First-principles data

Crystal & Case & Functional & Remark & Infrared intensity gained (per cell, as that of one line of the same height) [km/mol] \\
\hline
α-cristobalite SiO₂(101) surface with 4.9 single silanol groups per nm² & gain peak (mostly the C-H stretch of CH2 bonded to C and N) in the infrared difference spectrum (after less before, reacting groups only, field normal to the surface, 20 cm-1 line width) of the step O-H* + SiMe3(NC4H8) → O-SiMe2(NC4H8)* + CH4, 1.6 nm² supercell & r2SCAN+rVV10 & not checked against measurements; the product may have lower forms & 31 \\
β-Si₃N₄(0001) with surface densities of 6.0 nm⁻² for NH₂ and 6.0 nm⁻² for NH & gain peak (mostly the N-H stretch of weakly hydrogen-bonded NH2 bonded to Hf and Si; the higher in wavenumber of 2 such) in the infrared difference spectrum (after less before, reacting groups only, field normal to the surface, 20 cm-1 line width) of the step N-H* + HfI4 → N-HfI3* + HI, 1.5 nm² supercell & r2SCAN+rVV10 & not checked against measurements; the product may have lower forms & 42 \\
Si(100)-(2×1):H with one H bonded to each Si of every dimer & gain peak (mostly the umbrella of CH3 bonded to Al) in the infrared difference spectrum (after less before, reacting groups only, field normal to the surface, 20 cm-1 line width) of the step Si-H* + AlMe3 → Si-AlMe2* + CH4, 1.2 nm² supercell & r2SCAN+rVV10 & not checked against measurements; the product may have lower forms & 7.1 \\